Calculated properties

Formula & Case & Functional & Remark & Result \\
\hline
otherwise H-passivated Si(001)-2×1 surface & reaction SiH2Cl* + H* → SiH2* + HCl(g) (elimination from an adsorbed fragment; the group's Cl leaves with the other site's H, and its Si atom bonds to that site) at neighbouring atoms of two dimers in one row (Si-SiH2Cl and Si-H), 2.36 nm² supercell & rev-vdW-DF2//r²SCAN+rVV10 & not checked against measurements & activation barrier (from the start of the path) 2.66 eV; reverse barrier (from the adsorbed products) 0.91 eV; overall barrier (largest rise from any state to a later one, desorption included) 2.66 eV \\
amorphous SiO2 with 4.1 OH per nm² & etch step (*O)2SiF(OH) + HF(g) + HF(g) → (*O)2SiF2 + HF(g) + H2O(g) (HF replacing OH, with a second HF as the proton's relay), at a site where one Si atom starts bonded to F at 1.59, O at 1.59, O at 1.61, O at 1.63 Å, 1.45 nm² cell & r²SCAN+rVV10 & this method missed its lab check on barriers; one patch of a glass that a learned potential made; one site of one small amorphous model; the reference surface relaxed to a lower form; the surface is metastable, as it has a lower form & activation barrier (from the adsorbed state) 0.67 eV; transition-state energy (relative to the separated reactants) -0.53 eV; reverse barrier (from the adsorbed products) 0.80 eV; overall barrier (largest rise from any state to a later one, desorption included) 1.06 eV \\